Simulation summary

Crystal	Space group	Case	Theory	Remark	Result
Rh2PdSn	I4/mmm, no. 139	-	PBEsol+SOC	-	electronic density of states near the Fermi level (within about 0.2 eV) 1.302 states/eV per atom; average band velocity magnitude at E_F 2.431 10⁵ m/s
Ba4CuZn	P4/mmm	on the lattice of Ba4AgZn	hybrid DFT (HSE06)	-	electronic density of states near the Fermi level (within about 0.2 eV) 1.072 states/eV per atom
Mo6IrCu	P4/mmm, no. 123	-	rMS-RPBEl	-	electronic density of states near the Fermi level (within about 0.2 eV) 0.757 states/eV per atom
NbWTi2Si4	Pmm2, no. 25	-	HISS	-	electronic density of states near the Fermi level (within about 0.2 eV) 0.365 states/eV per atom
Pd2Cu3In3	P-62m, no. 189	using the Pd2Au3In3 cell parameters	AM05	-	electronic density of states near the Fermi level (within about 0.2 eV) 0.242 states/eV per atom
ZrTiZn	I4mm, no. 107	using the ZrTiAg cell parameters	DFT-PBEsol	-	electronic density of states near the Fermi level (within about 0.2 eV) 1.299 states/eV per atom; average band velocity magnitude at E_F 2.347 10⁵ m/s
BaIrGe	P4/nmm, no. 129	+3% equibiaxial strain in (001)	DFT (r2SCAN)	doubtful: it relaxed to a cell whose proportions differ from the given one's by over 8%	electronic density of states near the Fermi level (within about 0.2 eV) 0.692 states/eV per atom; E(ε) − E(0) 21.26 meV per atom; mean biaxial stress (tension positive) 3.723 GPa
Sn2S3	C2/m, no. 12	-	r2SCAN+rVV10+SOC	-	electronic density of states near the Fermi level (within about 0.2 eV) 0.236 states/eV per atom